Computed values

compound & system & functional & result \\
\hline
OH-terminated α-cristobalite SiO$_{2}$(101), 4.9 single SiOH/nm² & reaction O-Ga(NMe2)2* + H → O-Ga(NMe2)(NMeCH2)* + H2 (hydrogen abstraction by a radical; following O-H* + Ga(NMe2)3 → O-Ga(NMe2)2* + HNMe2; the grafted Ga is bonded to one O and one OH of the surface), surface supercell of 1.63 nm² & r2SCAN+rVV10 & R(H-H) in the transition-state geometry, new bond 1.11 Å; transition-state interatomic distance of the C–H bond broken in the reaction 1.23 Å; minimum possible magnitude of the imaginary frequency at the saddle point 728 cm-1 \\
(0001) surface of β-Si$_{3}$N$_{4}$ covered with NH$_{2}$ (6.0 nm⁻²) and NH (6.0 nm⁻²) & reaction N-H* + GeH4 → N-GeH3* + H2 (first ligand exchange), simulation cell of area 1.50 nm² & r2SCAN+rVV10 & hydrogen-hydrogen distance at the transition state for the bond the reaction forms 1.44 Å; saddle-point distance R(Ge···N) of the bond formed in the reaction 1.95 Å; saddle-point distance R(N···H) of the bond broken in the reaction 1.08 Å; saddle-point distance R(Ge···H) of the bond broken in the reaction 2.27 Å; lower limit on ν$_{i}$ of the TS imaginary mode 541 cm-1 \\